Calculated properties

Au2Ag (space group Immm), isolated Y solute atom by r²SCAN -> enthalpy of solution of Y substituting for Ag -2.24 eV, Ag-site substitutional solution enthalpy of Y at solute saturation 0.69 eV, ΔV per Y-for-Ag substitution 9.1 Å³, binding energy between a vacancy and substitutional yttrium on the silver site 0.28 eV